DFT results

Q: What does r²SCAN give for triclinic In4Al4As5PSb2 (space group P1)?
A: The mean electron mass is 0.09 m_e.

Task: estimate the PBEsol result for Ti2GeO6 (space group P42/mnm).
Answer: mean electron mass 1.12 m_e

Task: estimate the r²SCAN result for Cu2SiSeTe2 (space group Cmc21).
Answer: mean electron mass 0.44 m_e

Task: estimate the HLE17 result for KIrTeSe (space group C2/m) (remark: doubtful).
Answer: mean electron mass 0.39 m_e

Task: estimate the HSE06 result for SnBiSbTe4 (space group P2/m).
Answer: mean electron mass 0.13 m_e

Task: estimate the r²SCAN+D3(BJ) result for a two-dimensional (2D) nanosheet of orthorhombic HgNO3I (space group Pnma) (number of layers: 2).
Answer: mean electron mass 1.32 m_e

Q: What does HSE06 give for trigonal CsRbPtC2 (space group P3m1)?
A: The mean electron mass is 0.39 m_e.

Task: estimate the HISS result for rhombohedral BaVF6 (space group R-3m) (remark: doubtful).
Answer: mean electron mass 7.74 m_e